Calculated properties

## orthorhombic Co2 Rh1 Si2 Y1 (Imma)
r2SCAN results
elastic constant (C44): 128 GPa
elastic constant (C55): 114 GPa
elastic constant (C66): 102 GPa

## ScTiCoRu (F-43m)
r2SCAN results
elastic constant (C11): 279 GPa
elastic constant (C12): 98.1 GPa
elastic constant (C44): 68.2 GPa